Calculated properties

crystal, symmetry, system, theory, result, lab value
Cs₂HgF₄, "I4/mmm, no. 139", -, r²SCAN, density ρ 5.76 g/cm³; formation energy ΔE_cp relative to the most competing phases -8 meV atom⁻¹; cohesive energy (E_coh) 3.17 eV/atom, -
Li₂H₂SeS, "Pmc2₁, no. 26", -, r²SCAN, density ρ 2.06 g/cm³; formation energy ΔE_cp relative to the most competing phases 2 meV atom⁻¹; cohesive energy (E_coh) 3.02 eV/atom, -
Co2CrBr6, Pnn2, -, r2SCAN+U+rVV10, density ρ 4.90 g/cm³, -
Cs₂AgFeF₆, "Fm-3m, no. 225", -, r²SCAN, density ρ 5.23 g/cm³; formation energy ΔE_cp relative to the most competing phases -32 meV atom⁻¹; cohesive energy (E_coh) 4.00 eV/atom, -
LaRh₂P₂, "I4/mmm, no. 139", -, GGA-PBE, density ρ 7.59 g/cm³; cohesive energy (E_coh) 5.62 eV/atom; D(E_F) 0.93 per eV per atom, -
Ba₄Fe₄O₁₁, "Amm2, no. 38", -, r2SCAN+U, density ρ 5.82 g/cm³; formation energy ΔE_cp relative to the most competing phases 2 meV atom⁻¹, -
LaBi₃Fe₄O₁₂, "Pm, no. 6", -, r²SCAN, density ρ 8.17 g/cm³; formation energy ΔE_cp relative to the most competing phases 27 meV atom⁻¹; cohesive energy (E_coh) 4.96 eV/atom, -
VRuP2, P-3m1, -, r²SCAN, density ρ 6.40 g/cm³; formation energy ΔE_cp relative to the most competing phases 153 meV atom⁻¹; cohesive energy (E_coh) 5.07 eV/atom; D(E_F) 0.59 per eV per atom, -
AuSn₂, "Fm-3m, no. 225", -, r²SCAN, density ρ 9.49 g/cm³; cohesive energy (E_coh) 3.34 eV/atom; D(E_F) 0.519 per eV per atom, "AuSn2 (ε, orthorhombic, Pbca): density 10.07 g/cm³"
ScRh₃B, "P3m1, no. 156", NSP calculation, r²SCAN, density ρ 8.65 g/cm³; cohesive energy (E_coh) 5.99 eV/atom; D(E_F) 0.614 per eV per atom, -
BeFeF₅, "C2/c, no. 15", -, r2SCAN+U, density ρ 3.17 g/cm³; formation energy ΔE_cp relative to the most competing phases 18 meV atom⁻¹, -
Na₃AuPb₄, "Pmmn, no. 59", -, r2SCAN+rVV10, density ρ 7.69 g/cm³; formation energy ΔE_cp relative to the most competing phases 22 meV atom⁻¹; cohesive energy (E_coh) 2.66 eV/atom; D(E_F) 0.21 per eV per atom, -
Li₂WO₄·H₂O, "P2/c, no. 13", -, r2SCAN+rVV10, density ρ 4.69 g/cm³; formation energy ΔE_cp relative to the most competing phases 33 meV atom⁻¹; cohesive energy (E_coh) 5.04 eV/atom, -
Cs2BeTiS4, Fddd, -, GGA-PBE, density ρ 3.01 g/cm³; formation energy ΔE_cp relative to the most competing phases -23 meV atom⁻¹; cohesive energy (E_coh) 4.19 eV/atom, -
Be₃CoN₃, "P6₃/mmc, no. 194", -, r²SCAN, density ρ 4.28 g/cm³; cohesive energy (E_coh) 5.10 eV/atom, -
KAs₄O₆(N₃), "P6/mmm, no. 191", -, r2SCAN+rVV10, density ρ 3.62 g/cm³; formation energy ΔE_cp relative to the most competing phases 93 meV atom⁻¹; cohesive energy (E_coh) 4.21 eV/atom, -